Relaxed structures from a DFT study of the reaction N-TiF3* + NH3 → N-TiF2(NH2)* + HF (co-reactant's ligand exchange; following N-H* + TiF4 → N-TiF3* + HF; the grafted Ti is bonded to one N of the surface) on TiN(111), with a full layer of NH in the places of the next N

They can include metastable forms and reference structures, such as a clean host or a free molecule. Learned potentials proposed many of the starting structures, and made any amorphous part.

A slab (F3H14N49O12Ti49), relaxed in r2SCAN+rVV10 with the first 48 atoms held:
127
Lattice="10.3475 0 0 -5.1737 8.9612 0 0 0 27.5" pbc="T T F"
O 1.725 0 6
O 6.898 0 6
O -0.862 1.494 6
O 4.312 1.494 6
O 1.725 2.987 6
O 6.898 2.987 6
O -0.862 4.481 6
O 4.312 4.481 6
O -3.449 5.974 6
O 1.725 5.974 6
O -0.862 7.468 6
O 4.312 7.468 6
Ti 3.449 0 6.95
Ti 8.623 0 6.95
Ti 0.862 1.494 6.95
Ti 6.036 1.494 6.95
Ti -1.725 2.987 6.95
Ti 3.449 2.987 6.95
Ti 0.862 4.481 6.95
Ti 6.036 4.481 6.95
Ti -1.725 5.974 6.95
Ti 3.449 5.974 6.95
Ti -4.312 7.468 6.95
Ti 0.862 7.468 6.95
N 0 0 8.17
N 5.174 0 8.17
N 2.587 1.494 8.17
N 7.761 1.494 8.17
N 0 2.987 8.17
N 5.174 2.987 8.17
N -2.587 4.481 8.17
N 2.587 4.481 8.17
N 0 5.974 8.17
N 5.174 5.974 8.17
N -2.587 7.468 8.17
N 2.587 7.468 8.17
Ti 1.725 0 9.389
Ti 6.898 0 9.389
Ti -0.862 1.494 9.389
Ti 4.312 1.494 9.389
Ti 1.725 2.987 9.389
Ti 6.898 2.987 9.389
Ti -0.862 4.481 9.389
Ti 4.312 4.481 9.389
Ti -3.449 5.974 9.389
Ti 1.725 5.974 9.389
Ti -0.862 7.468 9.389
Ti 4.312 7.468 9.389
N 3.451 0.001 10.61
N 8.623 0 10.613
N 0.86 1.493 10.612
N 6.037 1.496 10.612
N -1.724 2.985 10.614
N 3.448 2.989 10.609
N 0.861 4.477 10.612
N 6.036 4.483 10.608
N -1.722 5.973 10.61
N 3.448 5.976 10.611
N -4.31 7.47 10.611
N 0.865 7.467 10.61
Ti 10.342 0.002 11.843
Ti 2.591 1.494 11.829
Ti 7.766 1.489 11.844
Ti -0.003 2.981 11.846
Ti 5.174 2.993 11.825
Ti -2.589 4.485 11.828
Ti 2.585 4.484 11.833
Ti 0.005 5.975 11.833
Ti 5.171 5.976 11.83
Ti -2.582 7.469 11.826
Ti 2.587 7.469 11.835
Ti 0.004 8.959 11.83
N 1.728 0.002 13.046
N 4.308 1.495 13.043
N 6.898 2.99 13.045
N -3.445 5.971 13.045
N 9.481 1.485 13.073
N 1.725 2.985 13.052
N -0.865 4.48 13.051
N 4.308 4.487 13.052
N 1.727 5.978 13.051
N -0.855 7.468 13.051
N 4.305 7.469 13.052
N 1.729 8.957 13.052
Ti 8.627 0.008 14.317
Ti 0.86 1.492 14.3
Ti 6.016 1.493 14.255
Ti 3.438 2.996 14.29
Ti 8.623 2.983 14.3
Ti 0.867 4.489 14.275
Ti 6.034 4.479 14.292
Ti -1.712 5.968 14.29
Ti 3.457 5.976 14.289
Ti -4.301 7.452 14.255
Ti 0.86 7.473 14.287
Ti -1.725 8.958 14.292
N 5.162 0.009 15.332
N 5.173 2.983 15.347
N 2.587 4.478 15.349
N -0.001 5.972 15.35
N 5.188 5.968 15.332
N -2.589 7.465 15.347
N 2.585 1.492 15.357
N 7.742 1.502 15.359
N 0.004 2.993 15.358
N 7.76 4.478 15.358
N -5.158 8.949 15.359
N 2.589 7.471 15.453
H 7.455 1.552 16.33
H 5.137 6.029 16.347
H -4.971 8.727 16.331
H 0.067 8.952 16.347
H 2.625 1.498 16.371
H 5.145 2.99 16.361
H 0.059 3.092 16.367
H -2.6 4.512 16.372
H 2.53 4.553 16.361
H 0.091 5.96 16.362
H -2.567 7.444 16.362
H 9.2 1.001 17.235
Ti 2.618 7.521 17.284
F 1.752 6.01 17.806
F 4.247 6.874 17.867
F 1.24 8.603 17.867
N 8.874 0.444 18.024
H 9.674 0.186 18.59
H 8.246 1.011 18.583

A slab (F2H13N49O12Ti49), relaxed in r2SCAN+rVV10 with the first 48 atoms held:
125
Lattice="10.3475 0 0 -5.1737 8.9612 0 0 0 27.5" pbc="T T F"
O 1.725 0 6
O 6.898 0 6
O -0.862 1.494 6
O 4.312 1.494 6
O 1.725 2.987 6
O 6.898 2.987 6
O -0.862 4.481 6
O 4.312 4.481 6
O -3.449 5.974 6
O 1.725 5.974 6
O -0.862 7.468 6
O 4.312 7.468 6
Ti 3.449 0 6.95
Ti 8.623 0 6.95
Ti 0.862 1.494 6.95
Ti 6.036 1.494 6.95
Ti -1.725 2.987 6.95
Ti 3.449 2.987 6.95
Ti 0.862 4.481 6.95
Ti 6.036 4.481 6.95
Ti -1.725 5.974 6.95
Ti 3.449 5.974 6.95
Ti -4.312 7.468 6.95
Ti 0.862 7.468 6.95
N 0 0 8.17
N 5.174 0 8.17
N 2.587 1.494 8.17
N 7.761 1.494 8.17
N 0 2.987 8.17
N 5.174 2.987 8.17
N -2.587 4.481 8.17
N 2.587 4.481 8.17
N 0 5.974 8.17
N 5.174 5.974 8.17
N -2.587 7.468 8.17
N 2.587 7.468 8.17
Ti 1.725 0 9.389
Ti 6.898 0 9.389
Ti -0.862 1.494 9.389
Ti 4.312 1.494 9.389
Ti 1.725 2.987 9.389
Ti 6.898 2.987 9.389
Ti -0.862 4.481 9.389
Ti 4.312 4.481 9.389
Ti -3.449 5.974 9.389
Ti 1.725 5.974 9.389
Ti -0.862 7.468 9.389
Ti 4.312 7.468 9.389
N 3.451 0.001 10.61
N 8.623 -0.001 10.611
N 0.862 1.494 10.612
N 6.036 1.495 10.609
N -1.724 2.987 10.612
N 3.448 2.989 10.612
N 0.862 4.48 10.613
N 6.036 4.482 10.61
N -1.722 5.974 10.612
N 3.448 5.975 10.611
N -4.31 7.468 10.609
N 0.863 7.467 10.612
Ti 5.174 0.004 11.832
Ti 2.588 1.493 11.829
Ti 7.76 1.489 11.833
Ti 0 2.986 11.84
Ti 5.176 2.991 11.828
Ti -2.587 4.482 11.829
Ti 2.585 4.486 11.841
Ti 0.005 5.974 11.841
Ti 5.175 5.976 11.832
Ti -2.584 7.471 11.828
Ti 2.587 7.467 11.836
Ti 5.171 8.959 11.833
N 1.727 0.001 13.048
N 4.311 1.492 13.046
N 6.898 2.989 13.047
N 6.897 5.973 13.046
N 4.31 7.467 13.049
N 1.726 8.96 13.049
N 9.483 1.488 13.054
N 1.723 2.988 13.055
N -0.861 4.48 13.055
N 4.311 4.486 13.05
N 1.724 5.973 13.06
N -0.858 7.469 13.05
Ti 8.632 0.016 14.285
Ti 0.866 1.49 14.291
Ti 6.036 1.493 14.273
Ti 3.449 2.98 14.275
Ti 8.619 2.988 14.288
Ti 0.864 4.484 14.312
Ti 6.027 4.482 14.294
Ti -1.73 5.97 14.279
Ti 3.453 5.975 14.287
Ti -4.312 7.468 14.272
Ti 0.861 7.472 14.284
Ti -1.719 8.954 14.293
N 0.006 0.002 15.349
N 7.76 1.5 15.349
N 5.172 0.001 15.355
N 2.59 1.489 15.353
N 0.001 2.987 15.358
N 5.172 2.983 15.351
N 2.593 4.471 15.352
N 7.756 4.481 15.353
N -0.012 5.975 15.35
N 5.176 5.973 15.355
N -2.589 7.464 15.35
N 2.588 7.47 15.414
H 5.216 0.067 16.368
H 2.598 1.485 16.368
H 7.676 1.49 16.361
H -0.03 2.938 16.371
H 5.186 2.963 16.366
H 2.726 4.452 16.358
H 7.749 4.483 16.368
H 5.21 6.047 16.368
H -0.079 6.08 16.358
H -2.613 7.467 16.365
H 5.212 8.883 16.361
Ti 2.621 7.539 17.239
H 1.318 5.257 17.512
F 6.997 0.076 17.871
F 4.32 7.579 17.868
N 1.737 6.035 18.004
H 1.641 5.908 19.004

A slab (F2H13N49O12Ti49), relaxed in r2SCAN+rVV10 with the first 48 atoms held:
125
Lattice="10.3475 0 0 -5.1737 8.9612 0 0 0 27.5" pbc="T T F"
O 1.725 0 6
O 6.898 0 6
O -0.862 1.494 6
O 4.312 1.494 6
O 1.725 2.987 6
O 6.898 2.987 6
O -0.862 4.481 6
O 4.312 4.481 6
O -3.449 5.974 6
O 1.725 5.974 6
O -0.862 7.468 6
O 4.312 7.468 6
Ti 3.449 0 6.95
Ti 8.623 0 6.95
Ti 0.862 1.494 6.95
Ti 6.036 1.494 6.95
Ti -1.725 2.987 6.95
Ti 3.449 2.987 6.95
Ti 0.862 4.481 6.95
Ti 6.036 4.481 6.95
Ti -1.725 5.974 6.95
Ti 3.449 5.974 6.95
Ti -4.312 7.468 6.95
Ti 0.862 7.468 6.95
N 0 0 8.17
N 5.174 0 8.17
N 2.587 1.494 8.17
N 7.761 1.494 8.17
N 0 2.987 8.17
N 5.174 2.987 8.17
N -2.587 4.481 8.17
N 2.587 4.481 8.17
N 0 5.974 8.17
N 5.174 5.974 8.17
N -2.587 7.468 8.17
N 2.587 7.468 8.17
Ti 1.725 0 9.389
Ti 6.898 0 9.389
Ti -0.862 1.494 9.389
Ti 4.312 1.494 9.389
Ti 1.725 2.987 9.389
Ti 6.898 2.987 9.389
Ti -0.862 4.481 9.389
Ti 4.312 4.481 9.389
Ti -3.449 5.974 9.389
Ti 1.725 5.974 9.389
Ti -0.862 7.468 9.389
Ti 4.312 7.468 9.389
N 3.451 0 10.612
N 0.863 1.492 10.61
N 6.035 1.494 10.61
N -1.725 2.987 10.609
N 3.449 2.988 10.609
N 0.861 4.481 10.61
N 6.036 4.483 10.609
N -1.723 5.975 10.612
N 3.449 5.976 10.612
N -4.309 7.468 10.61
N 0.863 7.468 10.612
N 3.449 8.96 10.61
Ti 5.177 0 11.84
Ti 2.587 1.497 11.827
Ti 7.759 1.494 11.831
Ti -0.001 2.985 11.828
Ti 5.174 2.99 11.826
Ti 2.585 4.482 11.833
Ti 7.76 4.479 11.827
Ti 0.003 5.976 11.84
Ti 5.175 5.978 11.834
Ti -2.584 7.469 11.838
Ti 2.588 7.469 11.836
Ti 5.174 8.957 11.832
N 4.31 1.496 13.048
N 9.482 1.489 13.047
N 1.724 2.985 13.049
N 6.898 2.989 13.048
N -0.863 4.478 13.049
N 4.309 4.485 13.047
N 1.725 -0.001 13.053
N 6.898 -0.001 13.053
N -3.449 5.975 13.052
N 1.724 5.976 13.053
N -0.855 7.469 13.061
N 4.312 7.468 13.052
Ti 3.452 -0.001 14.294
Ti 8.62 0.01 14.275
Ti 0.866 1.489 14.283
Ti 6.043 1.502 14.281
Ti -1.722 2.99 14.286
Ti 3.454 2.988 14.286
Ti 0.87 4.473 14.283
Ti 6.036 4.488 14.282
Ti -1.724 5.974 14.291
Ti 3.446 5.97 14.275
Ti 0.853 7.467 14.302
Ti 6.024 7.47 14.301
N 0.002 0.003 15.351
N 5.169 0.014 15.351
N 2.588 1.494 15.352
N 7.759 1.499 15.353
N -0.001 2.983 15.352
N 5.173 2.993 15.352
N -2.586 4.48 15.353
N 2.586 4.476 15.351
N -0.004 5.961 15.352
N 5.176 5.973 15.351
N -2.588 7.468 15.356
N 2.584 7.469 15.404
H 5.222 0.109 16.361
H 10.291 0.066 16.364
H 2.578 1.509 16.367
H 7.825 1.495 16.367
H 0.001 2.967 16.367
H 5.178 3.003 16.367
H 2.656 4.485 16.365
H 7.748 4.464 16.367
H 0.035 5.861 16.362
H 5.119 5.907 16.364
H -2.636 7.467 16.369
Ti 2.634 7.471 17.233
H -0.011 7.475 17.579
F 3.509 6.023 17.88
F 3.542 8.894 17.885
N 0.897 7.495 18.021
H 0.788 7.51 19.029

A slab (F2H13N49O12Ti49), relaxed in r2SCAN+rVV10 with the first 48 atoms held:
125
Lattice="10.3475 0 0 -5.1737 8.9612 0 0 0 27.5" pbc="T T F"
O 1.725 0 6
O 6.898 0 6
O -0.862 1.494 6
O 4.312 1.494 6
O 1.725 2.987 6
O 6.898 2.987 6
O -0.862 4.481 6
O 4.312 4.481 6
O -3.449 5.974 6
O 1.725 5.974 6
O -0.862 7.468 6
O 4.312 7.468 6
Ti 3.449 0 6.95
Ti 8.623 0 6.95
Ti 0.862 1.494 6.95
Ti 6.036 1.494 6.95
Ti -1.725 2.987 6.95
Ti 3.449 2.987 6.95
Ti 0.862 4.481 6.95
Ti 6.036 4.481 6.95
Ti -1.725 5.974 6.95
Ti 3.449 5.974 6.95
Ti -4.312 7.468 6.95
Ti 0.862 7.468 6.95
N 0 0 8.17
N 5.174 0 8.17
N 2.587 1.494 8.17
N 7.761 1.494 8.17
N 0 2.987 8.17
N 5.174 2.987 8.17
N -2.587 4.481 8.17
N 2.587 4.481 8.17
N 0 5.974 8.17
N 5.174 5.974 8.17
N -2.587 7.468 8.17
N 2.587 7.468 8.17
Ti 1.725 0 9.389
Ti 6.898 0 9.389
Ti -0.862 1.494 9.389
Ti 4.312 1.494 9.389
Ti 1.725 2.987 9.389
Ti 6.898 2.987 9.389
Ti -0.862 4.481 9.389
Ti 4.312 4.481 9.389
Ti -3.449 5.974 9.389
Ti 1.725 5.974 9.389
Ti -0.862 7.468 9.389
Ti 4.312 7.468 9.389
N 3.451 0.001 10.611
N 8.622 -0.001 10.612
N 0.862 1.493 10.61
N 6.035 1.496 10.611
N 3.45 2.989 10.613
N 8.622 2.987 10.611
N 0.863 4.48 10.61
N 6.035 4.482 10.614
N -1.723 5.974 10.611
N 3.45 5.974 10.613
N -4.31 7.467 10.611
N 0.864 7.468 10.611
Ti 0.001 -0.001 11.833
Ti 5.177 0.003 11.834
Ti 2.585 1.492 11.829
Ti 7.757 1.493 11.834
Ti 0 2.986 11.828
Ti 5.174 2.989 11.839
Ti -2.583 4.482 11.829
Ti 2.586 4.485 11.841
Ti 0.002 5.973 11.832
Ti 5.172 5.977 11.841
Ti -2.584 7.468 11.828
Ti 2.587 7.468 11.835
N 1.726 0.001 13.049
N 9.483 1.49 13.047
N 1.723 2.985 13.05
N -0.864 4.48 13.049
N -3.446 5.974 13.049
N -0.857 7.467 13.047
N 6.898 0.001 13.051
N 4.312 1.494 13.053
N 6.898 2.987 13.053
N 4.308 4.486 13.061
N 1.726 5.974 13.052
N 4.311 7.467 13.052
Ti 3.455 0.005 14.283
Ti 8.631 0 14.274
Ti 0.862 1.497 14.287
Ti 6.042 1.484 14.302
Ti 3.448 2.99 14.292
Ti 8.617 2.985 14.282
Ti 0.852 4.483 14.283
Ti 6.035 4.484 14.294
Ti -1.726 5.977 14.287
Ti 3.454 5.967 14.3
Ti -4.307 7.48 14.281
Ti 0.86 7.462 14.273
N 0.006 0.002 15.352
N 5.171 0.001 15.352
N 2.586 1.494 15.353
N 7.761 1.497 15.352
N -0.004 2.984 15.352
N 5.174 2.987 15.356
N -2.587 4.483 15.353
N 2.578 4.47 15.351
N -0.003 5.97 15.353
N 5.187 5.978 15.352
N -2.581 7.47 15.352
N 2.588 7.466 15.405
H 10.307 0.056 16.366
H 2.58 1.478 16.368
H 7.848 1.474 16.364
H 5.198 2.945 16.369
H -0.018 2.982 16.367
H -2.567 4.478 16.368
H 2.473 4.47 16.361
H -0.032 6.036 16.367
H 5.255 6.071 16.361
H -2.573 7.481 16.367
H -0.028 8.878 16.364
Ti 2.561 7.499 17.233
H 3.898 5.215 17.572
F 8.539 0.026 17.882
F 0.873 7.559 17.885
N 3.42 5.986 18.018
H 3.462 5.881 19.025

A slab (F2H13N49O12Ti49), relaxed in r2SCAN+rVV10 with the first 48 atoms held:
125
Lattice="10.3475 0 0 -5.1737 8.9612 0 0 0 27.5" pbc="T T F"
O 1.725 0 6
O 6.898 0 6
O -0.862 1.494 6
O 4.312 1.494 6
O 1.725 2.987 6
O 6.898 2.987 6
O -0.862 4.481 6
O 4.312 4.481 6
O -3.449 5.974 6
O 1.725 5.974 6
O -0.862 7.468 6
O 4.312 7.468 6
Ti 3.449 0 6.95
Ti 8.623 0 6.95
Ti 0.862 1.494 6.95
Ti 6.036 1.494 6.95
Ti -1.725 2.987 6.95
Ti 3.449 2.987 6.95
Ti 0.862 4.481 6.95
Ti 6.036 4.481 6.95
Ti -1.725 5.974 6.95
Ti 3.449 5.974 6.95
Ti -4.312 7.468 6.95
Ti 0.862 7.468 6.95
N 0 0 8.17
N 5.174 0 8.17
N 2.587 1.494 8.17
N 7.761 1.494 8.17
N 0 2.987 8.17
N 5.174 2.987 8.17
N -2.587 4.481 8.17
N 2.587 4.481 8.17
N 0 5.974 8.17
N 5.174 5.974 8.17
N -2.587 7.468 8.17
N 2.587 7.468 8.17
Ti 1.725 0 9.389
Ti 6.898 0 9.389
Ti -0.862 1.494 9.389
Ti 4.312 1.494 9.389
Ti 1.725 2.987 9.389
Ti 6.898 2.987 9.389
Ti -0.862 4.481 9.389
Ti 4.312 4.481 9.389
Ti -3.449 5.974 9.389
Ti 1.725 5.974 9.389
Ti -0.862 7.468 9.389
Ti 4.312 7.468 9.389
N 3.452 0.001 10.612
N 8.622 0 10.612
N 0.862 1.493 10.609
N 6.035 1.495 10.614
N 3.45 2.988 10.611
N 8.621 2.986 10.612
N 0.862 4.48 10.611
N 6.035 4.481 10.611
N -1.723 5.974 10.61
N 3.449 5.976 10.611
N -4.31 7.468 10.61
N 0.863 7.469 10.611
Ti 0.003 -0.001 11.832
Ti 5.179 0.001 11.841
Ti 2.586 1.494 11.829
Ti 7.759 1.49 11.841
Ti 0.001 2.984 11.829
Ti 5.174 2.991 11.84
Ti -2.586 4.483 11.829
Ti 2.587 4.485 11.834
Ti 0.001 5.973 11.833
Ti 5.171 5.977 11.833
Ti -2.584 7.465 11.828
Ti 2.586 7.471 11.835
N 1.724 0.001 13.047
N 1.724 2.985 13.048
N -0.863 4.482 13.046
N -3.447 5.973 13.048
N 1.726 5.976 13.049
N 4.31 7.467 13.049
N 6.898 0.002 13.06
N 4.313 1.495 13.054
N 9.485 1.488 13.051
N 6.897 2.986 13.055
N 4.309 4.486 13.055
N -0.857 7.466 13.051
Ti 3.444 0.004 14.278
Ti 8.628 0.002 14.285
Ti 0.854 1.495 14.293
Ti 6.037 1.491 14.312
Ti -1.725 2.996 14.277
Ti 3.445 2.988 14.29
Ti 0.862 4.483 14.273
Ti 6.038 4.486 14.289
Ti -1.72 5.983 14.294
Ti 3.459 5.961 14.287
Ti -4.311 7.471 14.272
Ti 0.862 7.464 14.285
N 2.586 4.475 15.349
N 5.18 5.973 15.35
N 0.002 0.002 15.355
N 5.162 -0.001 15.352
N 2.582 1.494 15.353
N 7.767 1.505 15.351
N -0.001 2.992 15.35
N 5.174 2.987 15.358
N -2.584 4.485 15.353
N -0.001 5.973 15.355
N -2.589 7.471 15.351
N 2.589 7.466 15.414
H 2.576 1.49 16.367
H 7.898 1.514 16.358
H 0.011 3.01 16.365
H 5.146 3.037 16.371
H -2.578 4.488 16.368
H 2.502 4.485 16.361
H 0.042 5.907 16.368
H 5.216 6.052 16.362
H -2.612 7.47 16.366
H -0.086 8.855 16.358
H 5.212 8.89 16.368
Ti 2.629 7.402 17.239
H 6.486 0.715 17.51
F 1.824 5.907 17.87
F 4.327 7.354 17.869
N 1.756 8.912 18.003
H 6.854 0.09 19.003

A slab (F2H13N49O12Ti49), relaxed in r2SCAN+rVV10 with the first 48 atoms held:
125
Lattice="10.3475 0 0 -5.1737 8.9612 0 0 0 27.5" pbc="T T F"
O 1.725 0 6
O 6.898 0 6
O -0.862 1.494 6
O 4.312 1.494 6
O 1.725 2.987 6
O 6.898 2.987 6
O -0.862 4.481 6
O 4.312 4.481 6
O -3.449 5.974 6
O 1.725 5.974 6
O -0.862 7.468 6
O 4.312 7.468 6
Ti 3.449 0 6.95
Ti 8.623 0 6.95
Ti 0.862 1.494 6.95
Ti 6.036 1.494 6.95
Ti -1.725 2.987 6.95
Ti 3.449 2.987 6.95
Ti 0.862 4.481 6.95
Ti 6.036 4.481 6.95
Ti -1.725 5.974 6.95
Ti 3.449 5.974 6.95
Ti -4.312 7.468 6.95
Ti 0.862 7.468 6.95
N 0 0 8.17
N 5.174 0 8.17
N 2.587 1.494 8.17
N 7.761 1.494 8.17
N 0 2.987 8.17
N 5.174 2.987 8.17
N -2.587 4.481 8.17
N 2.587 4.481 8.17
N 0 5.974 8.17
N 5.174 5.974 8.17
N -2.587 7.468 8.17
N 2.587 7.468 8.17
Ti 1.725 0 9.389
Ti 6.898 0 9.389
Ti -0.862 1.494 9.389
Ti 4.312 1.494 9.389
Ti 1.725 2.987 9.389
Ti 6.898 2.987 9.389
Ti -0.862 4.481 9.389
Ti 4.312 4.481 9.389
Ti -3.449 5.974 9.389
Ti 1.725 5.974 9.389
Ti -0.862 7.468 9.389
Ti 4.312 7.468 9.389
N 3.451 0.001 10.61
N 8.623 0.001 10.614
N 0.861 1.493 10.614
N 6.036 1.495 10.61
N -1.724 2.986 10.613
N 3.448 2.989 10.611
N 0.862 4.479 10.61
N 6.036 4.482 10.611
N -1.723 5.974 10.611
N 3.449 5.976 10.611
N -4.31 7.469 10.61
N 0.864 7.468 10.612
Ti 5.175 0.003 11.832
Ti 2.591 1.493 11.829
Ti 7.76 1.491 11.841
Ti 0 2.987 11.839
Ti 5.174 2.99 11.829
Ti -2.589 4.484 11.829
Ti 2.583 4.484 11.834
Ti 0.003 5.972 11.834
Ti 5.174 5.977 11.832
Ti -2.584 7.469 11.828
Ti 2.588 7.468 11.836
Ti 5.172 8.96 11.842
N 1.727 0 13.05
N 4.31 1.494 13.049
N 6.897 2.989 13.05
N 4.31 4.485 13.047
N -3.448 5.974 13.049
N -0.858 7.468 13.046
N 6.9 0 13.052
N 9.482 1.488 13.061
N 1.724 2.987 13.053
N -0.862 4.48 13.053
N 1.724 5.973 13.052
N 4.311 7.469 13.052
Ti 8.628 0.01 14.301
Ti 0.862 1.493 14.295
Ti 6.024 1.492 14.283
Ti 3.443 2.99 14.282
Ti 8.622 2.987 14.291
Ti 0.869 4.492 14.303
Ti 6.035 4.479 14.287
Ti -1.719 5.97 14.283
Ti 3.458 5.976 14.276
Ti -4.306 7.459 14.28
Ti 0.86 7.474 14.273
Ti -1.726 8.959 14.287
N 5.17 0.004 15.352
N 2.587 1.493 15.353
N 7.752 1.503 15.353
N 0.001 2.988 15.356
N 5.17 2.991 15.353
N -2.588 4.48 15.354
N 2.588 4.478 15.351
N -0.002 5.974 15.353
N 5.179 5.974 15.354
N -2.581 7.466 15.352
N 2.589 7.47 15.405
N -5.159 8.959 15.35
H 2.607 1.496 16.367
H 7.641 1.521 16.362
H 0.022 3.03 16.369
H 5.154 2.993 16.367
H -2.594 4.498 16.368
H 2.672 4.5 16.364
H 5.143 5.916 16.368
H -0.031 6.057 16.365
H -2.573 7.456 16.367
H -5.108 8.86 16.36
H -0.027 8.892 16.365
Ti 2.565 7.43 17.233
H 9.071 0.755 17.578
F 3.324 5.924 17.89
F 0.872 7.413 17.877
N 3.472 8.914 18.021
H 8.725 0.035 19.028
